First-principles data

Compound & Symmetry & System & Theory & Result & experiment \\
\hline
AlN & - & - & hybrid DFT (HSE06) & calculated band gap 5.8 eV & band gap 6.2 eV (wurtzite, 300 K, direct) \\
Eu$_2$Ru$_3$Ge$_2$Si$_3$ & Ibam & - & PBE+U & magnetization M 0.0 Bohr magnetons per atom & - \\
Cd3Zn5S8 & P3m1 & +1% uniaxial strain along [1-100] & DFT (r2SCAN) & calculated minimum direct energy gap 1.700 eV & - \\
Cu & Fm-3m & - & CHGNet 0.3.0 (machine-learned potential) & K$_0$ 171 GPa & bulk modulus 142 GPa (isothermal) \\